Calculated properties

r²SCAN predicts that the 197Au nuclear gamma resonance (NGR) spectrum of Nb4AuB2S in P-6m2, #187 has a quadrupole splitting (QS) at the Au site of -4.02 mm/s, a main component Vzz of the EFG tensor at Au of -37.9 ×10²¹ V/m² and a gold electric field gradient (EFG) asymmetry parameter of 0.00.
r²SCAN predicts that the calcium titanium oxide CaTi3O7 in Pnma, #62 has a Frohlich coupling strength for holes of 4.77 and a binding energy of the hole polaron of 386 meV.
DD-RSH-CAM predicts that copper-site chromium (Cr_Cu) in BaCu2GeSe4 in P3121, #152 has a charge-state transition level (+1/0) referenced to the VBM of 1.31 eV and a charge-state transition level (+1/0) under the CBM of 0.83 eV.
r²SCAN predicts that the 197Au Mössbauer spectrum of NiAu2Sn4 in R-3m has a quadrupole splitting (QS) at the Au site of -0.86 mm/s, a main component Vzz of the EFG tensor at Au of -8.07 ×10²¹ V/m² and a gold electric field gradient (EFG) asymmetry parameter of 0.03.
r2SCAN+U shifted to the HSE06 gap gives Mn2O(PO4) in C2/c, #15 a coefficient of direct absorption for 589 nm light of 2.8 per μm.
r²SCAN gives the sodium mercury rhodium fluoride NaHgRhF6 in P-31c, #163 a main component Vzz of the EFG tensor at Hg of 4.47 ×10²¹ V/m² and a mercury electric field gradient (EFG) asymmetry parameter of 0.00.
r²SCAN predicts that Cu2ZnSiTe2Se2 in C2 has a root-mean-square displacement of copper atoms along a at 298 K of 0.126 Å, a root-mean-square displacement of copper atoms along b at 298 K of 0.126 Å, a Cu c-axis RMS displacement at 298 K of 0.124 Å, a root-mean-square displacement of zinc atoms along a at 298 K of 0.118 Å, a root-mean-square displacement of zinc atoms along b at 298 K of 0.116 Å and a Zn c-axis RMS displacement at 298 K of 0.116 Å.
r²SCAN gives the Co-Pt compound CoPt2 in Immm, #71 a main component Vzz of the EFG tensor at Pt of 3.49 ×10²¹ V/m² and a platinum electric field gradient (EFG) asymmetry parameter of 0.52.
r2SCAN with HSE06 band edges predicts that a magnesium-on-niobium antisite defect (Mg_Nb) in columbite-type magnesium niobate (defect formation energy minimized over growth conditions) (remark: further charges may be stable) has a formation energy E_f of the defect with charge 0 for a Fermi level at the top of the valence band of 4.44 eV, a formation energy E_f of the defect with charge -1 for a Fermi level at the top of the valence band of 6.10 eV, a formation energy E_f of the defect with charge -2 for a Fermi level at the top of the valence band of 7.79 eV and a formation energy E_f of the defect with charge -3 for a Fermi level at the top of the valence band of 10.45 eV.
GW (G₀W₀@HSE06) gives CuIn3Sb2Te2 in P-4m2, #115 a theoretical smallest valence-to-conduction band separation at the same k-point of 0.63 eV.
r²SCAN gives the Hf-Ni-Ir compound Hf2Ni5Ir in Pbam, #55 a main component Vzz of the EFG tensor at Hf of 2.84 ×10²¹ V/m², a hafnium electric field gradient (EFG) asymmetry parameter of 0.31, a modulus of the hafnium nuclear quadrupole coupling e²Qq/h of 231 MHz, a Hf NQR frequency ν_NQR (highest line) of 49.0 MHz, a main component Vzz of the EFG tensor at Ir of -15.1 ×10²¹ V/m² and an iridium electric field gradient (EFG) asymmetry parameter of 0.27.
r2SCAN+rVV10 gives CaSbTe2F in P4/nmm, #129 a main component Vzz of the EFG tensor at Sb of -3.48 ×10²¹ V/m² and an antimony electric field gradient (EFG) asymmetry parameter of 0.00.